Computed values

tetragonal Bi2Sr2Ba2S (space group I4/mmm, tetragonal) by LDA (remark: doubtful: the cell and its end members may not have kept one structure) → ΔH_mix relative to Sr4Bi2S (I4/mmm) and Ba4Bi2S (I4/mmm) -80.18 meV/atom